Mo2Al intermetallic (space group I4/mmm, No. 139)
functional: HISS
N(E) within ~0.2 eV of EF: 0.582 states/eV per atom
mean Fermi speed: 4.862 10⁵ m/s

Ti2NbV2Fe (space group C2/m), -4.5% biaxial strain in the (100) plane
functional: r2SCAN
N(E) within ~0.2 eV of EF: 0.840 states/eV per atom
strain energy Es: 54.63 meV/atom
average in-plane normal stress (+ tensile, − compressive): -13.42 GPa

Sr2RuGa intermetallic (space group R3m, No. 160)
functional: OFR2
N(E) within ~0.2 eV of EF: 0.831 states/eV per atom
mean Fermi speed: 3.582 10⁵ m/s

Y2TeS (space group R3m, No. 160)
functional: WC
remark: doubtful: the average over energy may be far from the value at the Fermi level itself, and can even change the other way
N(E) within ~0.2 eV of EF: 0.184 states/eV per atom

TiMo2Al intermetallic (space group Ama2, No. 40)
functional: HSE06
N(E) within ~0.2 eV of EF: 0.611 states/eV per atom

MgIrRhAl intermetallic (space group F-43m, No. 216)
functional: rev-vdW-DF2
N(E) within ~0.2 eV of EF: 0.264 states/eV per atom
mean Fermi speed: 9.398 10⁵ m/s
VRH shear modulus G: 101.7 GPa
isotropic Young's modulus in the Voigt–Reuss–Hill (VRH) scheme: 257.0 GPa
C11: 307.1 GPa
C12: 118.2 GPa

lanthanum hafnium nickel germanide LaHfNi2Ge2 (space group P-3m1, No. 164)
functional: r2SCAN
N(E) within ~0.2 eV of EF: 0.516 states/eV per atom
ħω_p (directional average): 3.460 eV
unscreened plasma energy in the basal plane: 3.413 eV
Drude ħω_p (c-axis component): 3.552 eV
ρ0λ averaged over transport directions: 17.79 10⁻¹⁶ Ω m²
(ρλ)_ab: 18.26 10⁻¹⁶ Ω m²

erbium bismuth telluride Er2BiTe (space group R-3m, No. 166)
functional: HSE06
N(E) within ~0.2 eV of EF: 0.429 states/eV per atom
spin polarisation in the vicinity of the Fermi level: -14.01 %
maximum atom-resolved spin moment: 3.015 μB

Pt3Cu5 intermetallic (space group R-3m, No. 166)
functional: PBEsol
remark: doubtful
N(E) within ~0.2 eV of EF: 0.471 states/eV per atom

Zn4RhNi intermetallic (space group I4/mmm, No. 139)
functional: AM05
N(E) within ~0.2 eV of EF: 0.361 states/eV per atom

BaMg4Ga2Sn intermetallic (space group P4/mmm, No. 123)
functional: PBEsol
N(E) within ~0.2 eV of EF: 0.340 states/eV per atom
VRH shear modulus G: 28.75 GPa
isotropic Young's modulus in the Voigt–Reuss–Hill (VRH) scheme: 70.23 GPa
C11: 77.19 GPa
C12: 23.00 GPa
C13: 25.95 GPa

hafnium zirconium tantalum nitride Hf2ZrTaN4 (space group Pmm2, No. 25)
functional: HISS
N(E) within ~0.2 eV of EF: 0.294 states/eV per atom